Calculated properties

crystal, space group, case, functional, remark, result
4H-SiC, -, "chlorine-arsenic pair (Cl_C–As_Si), hh configuration (C at an h site, Si at an h site), magnetic moment 1 μB in charge state +1 and 0 μB in charge state 0", r2SCAN + one-dimensional multiphonon theory with HSE06 coupling, "depends on the cell's size; near or past the s-wave limit, so it only shows fast capture; such values missed their lab check badly, and real capture can be far faster", "electron trapping cross-section at 300 K, direct multiphonon mechanism, trap charge +1 before capture 3.2e-13 cm²"
Si, -, "carbon-bismuth pair (C_Si–Bi_Si), spin state with total moment 0 μB for defect charge +1 and 1 μB for defect charge 0", HISS + one-dimensional multiphonon theory with HSE06 coupling, "depends on where the coupling is taken; such values missed their lab check badly, and real capture can be far faster", "direct NMP hole capture cross section, 300 K, charge state 0 2.7e-18 cm²"
alpha-Al2O3, R-3c, "Re on Al's site, net spin 3 μB at charge +1 and 2 μB at charge 0", HSE06 + one-dimensional multiphonon theory, "from an extrapolated curve; other routes probably dominate; depends on where the coupling is taken; such values missed their lab check badly, and real capture can be far faster", "electron trapping cross-section at 300 K, direct multiphonon mechanism, trap charge +1 before capture 3.2e-22 cm²; electron trapping cross-section at 150 K, direct multiphonon mechanism, trap charge +1 before capture 3.7e-22 cm²; electron trapping cross-section at 450 K, direct multiphonon mechanism, trap charge +1 before capture 6.8e-22 cm²; direct multiphonon rate coefficient for electron capture at T = 300 K into the defect with initial charge q = +1 6e-15 cm³/s; thermal activation energy of σ_n near 300 K, electron capture at q = +1 0.02 eV"
GaN, -, "vacancy-manganese pair (V_N–Mn_Ga), spin state with total moment 4 μB for defect charge +3 and 3 μB for defect charge +2", HSE06 + one-dimensional multiphonon theory, "the repulsion is overstated; such values missed their lab check badly, and real capture can be far faster", "direct NMP hole capture cross section, 300 K, charge state +2 7.7e-20 cm²; direct NMP hole capture cross section, 150 K, charge state +2 2.1e-21 cm²; direct NMP hole capture cross section, 450 K, charge state +2 3.9e-19 cm²; nonradiative hole capture coefficient at 300 K, direct multiphonon emission, for a centre initially in charge state +2 7.8e-13 cm³/s; activation energy of the hole capture cross section near 300 K for charge state +2 0.12 eV"
ZrHfO₄, "Pc, #7", "vacancy-scandium pair (V_O–Sc_Hf), O site, CN = 2 Hf + 2 Zr, ⟨d⟩ = 2.19 Å, M = 1 μB (q = -2) and 0 μB (q = -3), metastable geometry for q = -3", r2SCAN + one-dimensional multiphonon theory with HSE06 coupling, "the pair isn't bound at some charges; one charge would lose its carrier to a band; such values missed their lab check badly, and real capture can be far faster", "electron trapping cross-section at 300 K, direct multiphonon mechanism, trap charge -2 before capture 2.4e-23 cm²"
monoclinic Ga₂O₃, -, "vacancy-calcium pair (V_Ga–Ca_Ga), Ga sites: CN = 4 to O, d_avg = 1.84 Å, and CN = 6 to O, d_avg = 2.00 Å, M = 2 μB (q = 0), 1 μB (q = -1)", HSE06 + one-dimensional multiphonon theory, "the same atoms are lower as another defect; from an extrapolated curve; such values missed their lab check badly, and real capture can be far faster", "electron trapping cross-section at 300 K, direct multiphonon mechanism, trap charge 0 before capture 3.1e-20 cm²; electron trapping cross-section at 150 K, direct multiphonon mechanism, trap charge 0 before capture 7.8e-21 cm²; electron trapping cross-section at 450 K, direct multiphonon mechanism, trap charge 0 before capture 1.1e-19 cm²; direct multiphonon rate coefficient for electron capture at T = 300 K into the defect with initial charge q = 0 6.9e-13 cm³/s; thermal activation energy of σ_n near 300 K, electron capture at q = 0 0.07 eV"